Simulation summary

With transition-state theory on r²SCAN+rVV10, we obtain for the reaction [C4H11O3Si]* + Ru(tmm)(CO)3 → [C4H11O3Si]Ru(tmm)(CO)2* + CO (Ru(tmm)(CO)3 = tricarbonyl(trimethylenemethane)ruthenium) at a full inhibitor layer of butyltrihydroxysilane (bound by Si(nBu)(OH)3 → SiC4H11O3* + H*; 2.8 per nm²), less one molecule per cell, on methylated amorphous SiO2 (a model of SiOCH), with 2.8 Si-CH3 and 1.4 OH per nm² (1.45 nm² cell, gas at 10 Pa) (remark: not checked against measurements; an unconfirmed saddle; one patch of a glass that a learned potential made; the slab may have a lower form; with estimated vibrations) a log10 of the net rate per site in s⁻¹ at 150 °C, ignoring competing reactions of -15.8, a log10 of the net rate per site in s⁻¹ at 250 °C, ignoring competing reactions of -12.9 and a log10 of the net rate per site in s⁻¹ at 350 °C, ignoring competing reactions of -10.9.